Computed values

Within r2SCAN meta-GGA, AlGa5N2P4 [P3m1, trigonal] (+0.8% biaxial strain parallel to (11-20)) is found to have a lattice constant a of 3.666 Å, a cell length c of 18.06 Å, a mass density of 4.197 g/cm^3, an avg. NN distance r_NN of 2.168 Å, a d_min(P–first shell) of 2.293 Å and a distance from P to its farthest first-shell neighbor of 2.374 Å.